crystal, symmetry, case, theory, remark, result
"Ru(10-10) surface carrying 4.4 adsorbed fluorine atoms per nm², with no termination before adsorption", -, in-plane supercell area: 0.92 nm2, RPBE//r2SCAN+rVV10, its electronic state is in doubt; r2SCAN+rVV10 missed its lab check on level shifts; r2SCAN+rVV10's magnetism here may be an artefact, "φ 5.75 eV; work-function difference, modified minus unmodified surface 1.18 eV"
wurtzite ZnO(10-10) hydroxylated to 3.0 terminal and 3.0 bridging OH plus 3.0 adsorbed H2O per nm², -, "surface O atom (bonded to Zn, and to Si of the adsorbate; accepting 2 H bonds from O; 0.1 Å above the adsorbate-free surface's top heavy atom) beside the adsorbed product of the step O-H* + SiH2Cl2 → O-SiH2Cl* + HCl, adsorbed at an areal density of 0.75/nm²", PBEsol ΔSCF on r2SCAN+rVV10 geometries, "its lab check passed, but had no case like this; the product may have lower forms", "O 1s BE (vs. E_vac of the adsorbate-free surface, one-point calibration to experiment) 535.77 eV; O 1s core-level shift with respect to the substrate line 0.73 eV"
"amorphous mixed oxide of indium, gallium and zinc in the atomic proportions 1:1:4", -, "O atom (bonded to 1 In, 1 Ga and 2 Zn; 3.77 Å from the defect) at interstitial H (charge -1; as a hydroxyl; nearest metals Zn at 2.5 Å, In at 2.6 Å, Zn at 2.9 Å, In at 2.9 Å and Zn at 3.4 Å)", LAK on r2SCAN geometries, "such values missed their lab check; a learned potential made the glass; metals trap two of the electrons, and in HSE06 such forms are almost never as stable as charge +1; includes a lasting rearrangement of the glass", ¹⁷O quadrupolar coupling constant C_Q -2.06 MHz
wurtzite AlN, P63mc, "O on N's site next to Zr on Al's site, charge -1, Cs symmetry, atom: the defect's O, with 3 Al and 1 Zr as neighbours", r2SCAN meta-GGA, -, largest principal self-force constant with all other atoms frozen 30.4 eV/Å²; middle eigenvalue of the on-site force-constant matrix with all other atoms held fixed 19.8 eV/Å²; lowest eigenvalue of the single-atom Hessian (all other atoms frozen) 11.9 eV/Å²